formula, symmetry, case, method, remark, result
SnTeS4, P2/m, -, optB88-vdW, -, wavenumber of the lowest-lying optical phonon at the Brillouin zone centre (negative if imaginary) 64.10 cm-1
Rb4I3BrF4, Amm2, +1.5% uniaxial strain along [001], r2SCAN meta-GGA, -, wavenumber of the lowest-lying optical phonon at the Brillouin zone centre (negative if imaginary) 23.91 cm-1; one-third of the trace of the high-frequency dielectric tensor 2.801; polarization-averaged long-wavelength refractive index 1.674
Hf2ZrTa3Mn6, Cmmm, -, DFT (PBEsol), doubtful: it relaxed to a cell whose proportions differ from the given one's by over 8%, magnetic moment per atom 0.09 μB/atom
monoclinic tungsten trioxide, P21/c, -, DFT (PBEsol), doubtful: this method may have relaxed the cell to another structure than the given one, wavenumber of the lowest-lying optical phonon at the Brillouin zone centre (negative if imaginary) 27.09 cm-1
LN-type zinc metatitanate, -, -1.5% biaxial strain in the (0001) plane, r2SCAN meta-GGA, without LO-TO splitting, maximum zone-center phonon frequency (no LO-TO splitting) 800 cm-1
MgRuIrGe, F-43m, -, r2SCAN meta-GGA, -, resistivity ρ at 300 K 3.9 μΩ cm
KSrAs, F-43m, -, DFT (PBEsol), -, cell volume per atom 35.0 Å3/atom
Ga4NP2Sb, R3m, -, HSE06 hybrid DFT, -, cell volume per atom 20.0 Å3/atom
Al5C3N, P63mc, -3% biaxial strain in the (10-10) plane, r2SCAN meta-GGA, -, energy difference ΔE with respect to the unstrained lattice 26.01 meV atom⁻¹; average of the two in-plane principal stresses (tension taken as positive) -12.79 GPa
AgHg2InSe3S, Cm, -, r2SCAN meta-GGA, -, theoretical electronic band gap 0.00 eV
orthorhombic PtSi, Pnma, +2% uniaxial strain along [001], MACE-MPA-0 (machine-learned potential), -, energy difference ΔE with respect to the unstrained lattice 3.299 meV atom⁻¹; uniaxial stress σ (positive in tension) 3.510 GPa
TaAgZnIn, P4mm, -, HSE06 hybrid DFT, -, ΔHf 0.01 eV per atom